Calculated properties

- amorphous InGaZnO4 (a-InGaZnO4), O atom (bonded to 2 Ga and 2 Zn; 3.93 Å from the defect) at interstitial H (charge +1; as a hydroxyl; nearest metals In at 2.5 Å, Zn at 2.5 Å, Zn at 2.5 Å, Ga at 2.8 Å and Zn at 3.1 Å): r²SCAN (remark: not checked against measurements; a learned potential made the glass; without the cell's charged background, about 0.2 eV higher per unit of positive charge; with the core hole its sign may differ) initial-state O 1s core-level shift (CLS) from the mean O binding energy in the defect-free film 0.73 eV, initial-state O 1s core-level binding energy shift relative to the same atom in the defect-free structure 0.14 eV
- amorphous In-Ga-Zn oxide (In:Ga:Zn = 5:1:6), In atom (bonded to 5 O and 1 H; to 5 O without the defect; 2.05 Å from the defect) at an O vacancy holding one H (charge +1; as H on metal; the missing O was bonded to 2 In and 2 Zn; nearest metals In at 1.8 Å, In at 2.1 Å, Zn at 2.4 Å, Zn at 2.7 Å and Zn at 2.9 Å): LAK on r²SCAN geometries (remark: such values missed their lab check, which had only other elements; a learned potential made the glass; includes a lasting rearrangement of the glass) ¹¹⁵In quadrupole coupling C_Q (eQV_zz/h) 188 MHz
- non-crystalline In–Ga–Zn oxide with [In]:[Ga]:[Zn] = 1:2:1, O atom (bonded to 3 Ga; 3.64 Å from the defect) at an O vacancy holding one H (charge -1; as H on metal; the missing O was bonded to 1 In, 1 Ga and 1 Zn; nearest metals Ga at 1.8 Å, Zn at 2.1 Å, In at 2.6 Å, Zn at 3.0 Å and Ga at 3.2 Å): r²SCAN (remark: not checked against measurements; a learned potential made the glass; it may ionize in a larger cell; metals trap two of the electrons, and in HSE06 such forms are almost never as stable as charge +1; without the cell's charged background, about 0.2 eV higher per unit of positive charge; with the core hole its sign may differ) initial-state O 1s core-level shift (CLS) from the mean O binding energy in the defect-free film 0.42 eV, initial-state O 1s core-level binding energy shift relative to the same atom in the defect-free structure -0.06 eV
- self-standing TiO2(010) film of 6 cationic layers derived from the bulk brookite structure, Miller indices referred to a 9.2 × 5.4 × 5.1 Å cell, 2 H2O adsorbed per 47 Å² surface cell on each side: LDA on r²SCAN+rVV10 geometries (remark: the same calculation in r2SCAN+rVV10 missed its lab check) surface formation energy (mean of both faces, relative to the crystal and free H2O at 0 K) 0.10 J m-2, binding energy per adsorbed H2O relative to the pristine film (negative for favorable binding) -1.607 eV
- a-InGaO (In:Ga = 2:1), O atom (bonded to 2 In and 2 Ga at 1.93 to 2.20 Å), defect-free, melt-quenched sample 5: HSE06 on r²SCAN geometries (remark: such values missed their lab check; a learned potential made the glass) C_Q (e²qQ/h) of ¹⁷O 1.29 MHz
- reactant complex of the gas-phase protolysis Co(tmeda)Cl2 + (CH3)3CNH2 → Co((CH3)3CNH)(tmeda)Cl + HCl, quartet; tmeda: tetramethylethylenediamine: ωB97X-D3(BJ) r_H–Cl (bond formed during the reaction) 2.49 Å, MBO of the H–Cl bond that forms in the reaction 0.06
- a-GaZnO (Ga:Zn = 1:5), Zn atom (bonded to 4 O; 2.71 Å from the defect) (the higher in coupling of 2 such) at an O vacancy (charge +2; the missing O was bonded to 1 Ga and 2 Zn; nearest metals Ga at 2.4 Å, Zn at 2.7 Å, Zn at 2.7 Å, Zn at 2.7 Å and Zn at 2.8 Å): r²SCAN (remark: such values missed their lab check; a learned potential made the glass) ⁶⁷Zn NQCC (C_Q) 25.7 MHz, quadrupolar asymmetry 0.17
- a parallel bilayer of CdI2 in AbC CaB stacking, sites lettered from the bottom, anions in capitals: rev-vdW-DF2 (remark: not checked against measurements; sensitive to the choice of valence shells) ΔE_stack vs. AbC AbC 76.96 meV per unit cell, van der Waals gap (distance between facing atomic planes) 4.145 Å
- reaction Al(Me-amd)(CH3)* → Al(CH3)* + Me-amd* on Al/Cu-terminated θ-CuAl2(101), Me-amd: N,N'-dimethylacetamidinate: optB88-vdW//rev-vdW-DF2 (remark: the same calculation in rev-vdW-DF2 missed its lab check) activation energy (E_a) relative to the adsorbed reactant state 0.53 eV
- complex of one oxygen vacancy and 2 fluorine atoms near the a-Al2O3/a-SiO2 interface, 1.7 Å from interface 1 on the amorphous SiO2 side: HISS (remark: one site in one model; includes a wider rearrangement of the stack; its depth differs with its charge; not checked against measurements) passivation energy gain relative to 2 free F atoms (positive = bound), for charge +2 both with and without the added atoms 6.73 eV, energy required to remove 2 F as free atoms, with E_F at the VBM of amorphous Al2O3 6.73 eV
- V_O near the SiO2/Si(001) interface, model 3, 0.9 Å into the Si from interface 1, total charge 0, reaction: among the atoms of Si-Si + NH3, a step that breaks N-H and forms Si-H: r²SCAN (remark: one path at one site in one model; a more direct path may be much lower; not checked against measurements) saddle-point energy relative to the neutral site and NH3 at infinite separation 0.13 eV
- RuTi (Pm-3m), Zr migration by the vacancy mechanism, starting from Zr on Ru's site and a vacancy of Ru, whose lowest pair has Zr moved to Ti's site: RPBE on r²SCAN geometries (remark: the same calculation in r2SCAN missed its lab check; a structure wasn't relaxed in its final electronic state; may not be converged with the cell's size; an upper bound) activation energy for diffusion with a frozen-in vacancy concentration 3.63 eV
- SiHOC(CH3)(CHC(CH3)(O)) adsorbed on Pt(111): rev-vdW-DF2 shortest O–Pt bond length between adsorbate and surface 2.19 Å, shortest C–Pt bond length between adsorbate and surface 2.12 Å, shortest Si–Pt bond length between adsorbate and surface 2.31 Å, maximum C–C bond distance in the adsorbate 1.53 Å, length of the longest C-O bond within the adsorbed species 1.41 Å, adsorbate O–Si bond length 1.67 Å
- pristine (001) facet of m-HfO2, surface Hf atom (bonded to 4 O, and to 2 F of the adsorbate; 0.8 Å below the adsorbate-free surface's top heavy atom) beside reacted SiF4 (split into F3Si (on Hf and O) and F (on Hf)), at a coverage of 0.95/nm²: r²SCAN ΔSCF on r²SCAN+rVV10 geometries (remark: its lab check passed, but had no case like this; the surface is metastable, as it has a lower form; other products may be lower; less sure for a transition metal in a compound) hafnium 4f7/2 core-electron binding energy shift (ΔCEBE) from the same level in the substrate 0.31 eV, initial-state term of ΔE_B(Hf 4f7/2) relative to the substrate line -0.02 eV, final-state contribution to the Hf 4f7/2 core-level shift relative to the substrate peak 0.33 eV
- complexation equilibrium [Co(C2H3O2)(H2O)5]²⁺ + C2H3O2⁻ ⇌ [Co(C2H3O2)2(H2O)4]⁺ + H2O in water, ligand, in any protonation state: acetate: ωB97M-V/C-PCM//B3LYP-D4 with no outer waters (remark: the same calculation in ωB97M-V/SMD missed its lab check) log₁₀ K_bind (25 °C) 21.3
- SiHI2 adsorbed on Ni-terminated δ-Ni2Si(100) (axes b < a < c) precovered with 5.7 I per nm², 1.05 nm² cell: optB88-vdW//rev-vdW-DF2 (remark: the same calculation in rev-vdW-DF2 missed its lab check on clean surfaces) formation energy (gas-phase references: HI, SiH4, H2) -2.59 eV
- clean RuAl(110) surface, ordered monolayer of the alkyne C14H26 (R-C≡CH → RCC* + ½ H2, R = dodecyl), coverage 5.32 molecules nm⁻², 2 per surface cell: optB88-vdW on rev-vdW-DF2 geometries (remark: this kind of calculation missed its lab check; r2SCAN+rVV10's magnetism here may be an artefact; such changes were mostly too negative; noisy by about 0.05 eV) ΔΦ -1.20 eV
- α-cristobalite SiO2(101) with 4.9 Si-H per 100 Å², etch step (*O)3SiH + H2O(g) → (*O)2SiH(OH) + *OH (H2O breaking the Si-O back bond), simulation cell of 1.63 nm²: rev-vdW-DF2//r²SCAN+rVV10 (remark: not checked against measurements) energy of adsorption before reaction (negative = favourable) -0.22 eV, product energy relative to the separated reactants 0.55 eV, ΔE_r for the best of the sites examined (separated reactants to product) -0.02 eV
- P-doped amorphous SiO2 (PSG) with eight Si atoms for every P atom (simulation cell Si32P4O74), reaction Si-O + H2S → Si-SH + H-O of one molecule with one Si-O bond, bare site, d(Si–O) = 1.63 Å at one site picked for a low product energy, attacked Si coordination 4 O, leaving O coordination 2 Si, ∠ to bond 137°: r²SCAN+rVV10 (remark: the glass is a bond-switching model) attacked-Si Bader charge 3.26 e, atoms-in-molecules (AIM) net charge of the leaving oxygen -1.63 e
- amorphous In-Ga-Zn oxide (In:Ga:Zn = 1:4:1), O atom (neighbours Ga at 1.78 Å (which has 3 O), Zn at 1.94 Å (5 O), Zn at 2.03 Å (5 O); 3.08 Å from the defect) at an O vacancy holding one H (charge 0; as H on metal; the missing O was bonded to 1 In and 2 Ga; nearest metals Ga at 1.7 Å, In at 2.2 Å, Ga at 2.9 Å, Ga at 3.2 Å and Ga at 3.6 Å): HSE06 on r²SCAN geometries (remark: a learned potential made the glass; it may ionize in a larger cell; this form is never the stable one in HSE06) site-projected s spin magnetisation (PAW sphere) 0.005 electrons, p spin population ρ_p inside the atom's PAW sphere 0.080 electrons
- Ta at the coincidence interface of Ru(0001) with N-terminated WC-type TaN(0001), one solute atom per 1.01 nm², matched at 16:13 surface cells, rotated by 13.9°, TaN strained by 2.2% and 2.2%: PBEsol (remark: the same calculation in r2SCAN missed its lab check; an idealized interface, with no sites tried inside the TaN; the fracture surfaces are metastable) change in ideal work of separation per segregant atom, Rice-Wang thermodynamic model, segregant on the Ru fracture surface (negative if embrittling) 1.41 eV
- non-crystalline In–Ga–Zn oxide with [In]:[Ga]:[Zn] = 2:1:3, O atom (neighbours Ga at 1.89 Å (which has 5 O), Zn at 2.07 Å (4 O), In at 2.13 Å (5 O); 2.5 Å from the defect) at interstitial H (charge -1; as H on metal; nearest metals In at 1.8 Å, Ga at 1.9 Å, Zn at 2.5 Å, Zn at 3.2 Å and In at 3.3 Å): r²SCAN ΔSCF (remark: not checked against measurements; a learned potential made the glass; usually not the lowest form at this charge; includes a lasting rearrangement of the glass; without the cell's charged background, about 0.2 eV higher per unit of positive charge) O 1s XPS binding energy shift vs. the mean over O atoms in the defect-free film -0.82 eV
- the reaction (CH3)3CNH2* → (CH3)3CNH* + H* on Mo(110) precovered with 1.7 PhEt per nm², 1.75 nm² cell, PhEt: ethylbenzene: harmonic transition-state theory on RPBE//rev-vdW-DF2 (remark: the barrier may be too high, as the path starts above the reactants' lowest state; the layer rearranges into a higher form than its reference, and a lower one may exist; the search may have missed a lower arrangement of the layer; any barrier to entering the layer is left out; may be too fast, as any rise to the separated fragments isn't counted) log10(reaction probability per collision from the gas) at 300 °C, site blocking by the layer ignored -14.5
- fluorinated m-HfO2(-111) with 18.3 F/nm², reaction Hf* + 4 F* + 2 HCOOH(g) → Hf vacancy + HfF2(HCOO)2(g) + 2 HF(g) at a top Hf atom (originally bonded to 6 F; already out on the surface, 6.3 Å from its lattice site), rebuilt surface geometry, in-plane cell area 1.31 nm²: r²SCAN+rVV10 (remark: this method missed its lab check on which materials etch; the surface has many rebuilt forms, and lower ones may exist; the surface is metastable, as it has a lower form) total reaction energy per atom removed 2.88 eV
- the gas-phase ligand exchange Ru(CH2CHCH2)2(cod) + AlCl3 → Ru(CH2CHCH2)(cod)Cl + Al(CH2CHCH2)Cl2, cod: 1,5-cyclooctadiene: transition-state theory with Eckart tunneling on PW6B95-D3(BJ)//ωB97X-D3(BJ) (remark: not checked against measurements; in ωB97M-V at 300 °C it's limited by the products' separation, so only an upper bound) log10 of the high-pressure-limit rate constant (cm³ molecule⁻¹ s⁻¹) at 100 °C -23.1, log10 of the high-pressure-limit rate constant (cm³ molecule⁻¹ s⁻¹) at 200 °C -19.7, log10 of the high-pressure-limit rate constant (cm³ molecule⁻¹ s⁻¹) at 300 °C -17.4, log10 of the high-pressure-limit rate constant (cm³ molecule⁻¹ s⁻¹) at 400 °C -16.0
- cleavage of Si3H8* into SiH3SiHSiH3* + H* on a tetragonal MoSi2(112) slab terminated by Si and pre-covered by 2.4 (CH3)3CN per nm², in-plane cell area 1.65 nm²: harmonic transition-state theory on RPBE//rev-vdW-DF2 (remark: the layer rearranges into a higher form than its reference, and a lower one may exist; the barrier may be too low, as DFT didn't follow the whole path) common logarithm of the rate constant of the back reaction in s⁻¹ per site, at 300 °C and unit coverages 3.2
- magnesium oxide MgO, missing O atom neighboring B substituting for Mg (VO–BMg), charge +1, Cs symmetry, local vibrational mode: the 2nd highest of 2: r²SCAN (remark: its lab check passed, but had no case like this) harmonic wavenumber 941 cm-1, harmonic wavenumber ν̃ after ¹¹B → ¹⁰B isotope substitution of the defect boron atom 967 cm-1
- monoclinic ZrO2 (#14), Si substituting for Zr neighboring Si substituting for Zr (SiZr–SiZr), charge -1, spin 1/2, about C1 symmetry, nucleus: Zr with 7 O at 2.02 to 2.29 Å, 3.26 Å from the atom with the most spin: r²SCAN on HSE06 geometries (remark: hardly checked against measurements for such a metal; this charge is never the stable one; much of the isotropic part may be the PAW potential's error; the isotropic part is numerically unsure by about 3 MHz; the orbital term is left out, and may be large; the isotropic part lacks core polarization; in a test radical the isotropic part was over 25% off the all-electron value) ⁹¹Zr isotropic hyperfine coupling constant 18.7 MHz
- a-InGaO (In:Ga = 1:1), O atom (bonded to 3 Ga at 1.82 to 1.88 Å), defect-free, melt-quenched sample 8: r²SCAN (remark: such values missed their lab check; a learned potential made the glass) C_Q (e²qQ/h) of ¹⁷O 5.40 MHz, quadrupolar asymmetry 0.35
- aqueous ligand exchange [Sc(H2O)7]³⁺ + C6H4O2²⁻ → [Sc(C6H4O2)(H2O)4]⁺ + 3 H2O, ligand, in any protonation state: catecholate: PBE0-D3(BJ)/SMD//B3LYP-D4 with no outer waters (remark: the same calculation in ωB97M-V/SMD missed its lab check; the method's mean absolute error on like measurements is 10.0 log units) log₁₀ K_bind (25 °C) 39.8
- the reaction NH3* → NH2* + H* on Al-terminated D023-ZrAl3(110): harmonic transition-state theory on r²SCAN+rVV10//rev-vdW-DF2 (remark: the same calculation in rev-vdW-DF2 missed its lab check on barriers) log10 k_fwd (s⁻¹) at 200 °C 2.4, log10 k_fwd (s⁻¹) at 300 °C 4.2, log10 k_fwd (s⁻¹) at 400 °C 5.4, common logarithm of the rate constant of the back reaction in s⁻¹ per site, at 300 °C and unit coverages -3.8, log10 γ at 300 °C, γ = reaction probability per gas-surface collision -2.5
- cassiterite (SnO2), Cl substituting for O (ClO), q = +1, defect density 1×10²⁰ cm⁻³, without phonon-carrier scattering, orientational average: PBEsol (partly with r²SCAN force constants) + T-matrix and Boltzmann transport (remark: the same calculation in r2SCAN missed its lab check on dopants that give free carriers; the defect's scattering is probably a little low) lattice thermal conductivity κ_L at 300 K including only the force-constant perturbation of the defect 31.1 W/mK